SbTaP₂Cl₂ (space group P6̄m2, #187), at the lattice parameters of SbTaAs₂Cl₂; PBE+D3(BJ); calculated band gap E_g 0.0 eV